First-principles data

Within harmonic phonons in HSE06 (with PBEsol+U's Born charges), MgFeGe2O6 (C2/c) is found to have a HSE06-calculated single-axis √⟨u²⟩ of Mg at T = 298 K of 0.079 Å and a HSE06 Mg-projected mean phonon frequency of 301 cm-1.